Calculated properties

According to r²SCAN+D3(BJ), TaWV2S8 (space group Pmm2) (biaxially strained by +0.8% in the (010) plane) (remark: without LO-TO splitting) has a maximum zone-center phonon frequency (no LO-TO splitting) of 417 cm⁻¹.